We ran hybrid DFT (HSE06) on ordered Hf₁.₅Ti₀.₅BiAs [No. 156] and found that its density of states within about 0.2 eV of the Fermi energy is 0.216 states/eV per atom.
When Ru₄CuAl₅ [No. 123] is calculated with DFT (r2SCAN), the density of states within about 0.2 eV of the Fermi energy is 0.576 states/eV per atom.
When PtMo₂Se₂Te₄ [No. 187] ((0001) plane strained biaxially by -1%) is calculated with r2SCAN+rVV10, the density of states within about 0.2 eV of the Fermi energy is 0.359 states/eV per atom, the E(ε) − E(0) is 2.140 meV per atom and the average in-plane stress (σxx + σyy)/2 (tensile > 0) is -1.317 GPa.
When ZrV₂N [No. 129] is calculated with PBEsol+SOC, the density of states within about 0.2 eV of the Fermi energy is 0.808 states/eV per atom.
We ran DFT (LDA) on Ta2GaC [P63/mmc] (at 15 GPa) and found that its density of states within about 0.2 eV of the Fermi energy is 0.351 states/eV per atom.
When TaNb₄VC₃ [No. 8] is calculated with mBEEF, the density of states within about 0.2 eV of the Fermi energy is 0.380 states/eV per atom.
When RuRh8 [I4/mmm] is calculated with DFT (PBEsol), the density of states within about 0.2 eV of the Fermi energy is 1.098 states/eV per atom.
When Mn2Pd4InAs [R-3m] (on the lattice of Mn2Pd4InSb) is calculated with DFT (PBEsol), the density of states within about 0.2 eV of the Fermi energy is 0.459 states/eV per atom, the spin polarization ratio near the Fermi energy is -22.51 % and the largest atomic spin magnetic moment is 4.011 μB.
We ran MS-PBEl on hcp Ru ((0001) plane strained biaxially by +0.8%) and found that its density of states within about 0.2 eV of the Fermi energy is 0.762 states/eV per atom, its mean Fermi velocity ⟨vF⟩ is 6.963 10⁵ m/s, its E(ε) − E(0) is 3.599 meV per atom and its average in-plane stress (σxx + σyy)/2 (tensile > 0) is 5.528 GPa.
When NbAl₅ [No. 155] is calculated with DFT (r2SCAN), the density of states within about 0.2 eV of the Fermi energy is 0.226 states/eV per atom.
When WPt₂Co [No. 63] (under 4 GPa pressure) is calculated with DFT (LDA), the density of states within about 0.2 eV of the Fermi energy is 0.959 states/eV per atom, the spin polarization ratio near the Fermi energy is -15.47 % and the largest atomic spin magnetic moment is 0.215 μB.
When Nb₂AlC MAX phase (strained +3.6% in shear between [11̄00] and [112̄0]) is calculated with DFT (PBEsol), the density of states within about 0.2 eV of the Fermi energy is 0.397 states/eV per atom, the E(ε) − E(0) is 6.542 meV per atom and the shear stress τ is 4.005 GPa.